Crystal, Space group, Case, Functional, Remark, Result
Rb4CsI5, "R-3m, rhombohedral", -, DFT-PBEsol, without LO-TO splitting, top optical phonon 95 cm⁻¹
WInO4F, "C2/m, monoclinic", "substitutional phosphorus impurity at the oxygen site (site 1 of 3), 1 in 16", r2SCAN+D3(BJ), -, net spin moment of the cell 1 μB; largest spin moment on one atom 0.460 μB
Mo5Ag, P2/m, "(100) surface, 8.0 Å film", EAM (force field), -, surface energy 2.43 J/m²
Hf2Ti2SnS10, C2/m, -, rev-vdW-DF2, -, mean electron mass 0.71 electron masses
Sn2SiGe3, "I-4m2, tetragonal", "(100) slab, 8.4 Å film, hydrogen-capped", DFT-PBEsol, -, electron affinity 3.77 eV
GaMn4Ti, "F-43m, cubic", -, PET-OMat-S (machine-learned potential), -, volume 12.4 Å³ per atom
Al2MgO4, "I41/amd, tetragonal", "substitutional platinum impurity at the aluminum site, 1 in 8", hybrid DFT (HSE06), -, substitution energy 8.09 eV
La2AgAs, Cmcm, "(001) surface, 8.8 Å film", DFT-PBEsol, -, work function 3.09 eV
ZnTeMoO6, "P21212, orthorhombic", "two-dimensional (2D) nanosheet, 2 layers", HSE06+D3, -, ionization potential 8.72 eV
CaNi4O8, R-3m, "Co substituting for Ni (site 1 of 2), 1 in 8", HISS, -, net spin moment of the cell 3 μB; largest spin moment on one atom 1.744 μB
Sn4S3SeTe4, "P3m1, trigonal", "substitutional aluminum impurity at the tin site (site 1 of 4), 1 in 12", r2SCAN+D3(BJ), -, density of states within about 0.4 eV of the Fermi level 0.289 states/eV per atom
PtSeTe, "P21/m, monoclinic", "(010) slab, 9.8 Å film", DFT-PBEsol, -, surface energy 0.96 J/m²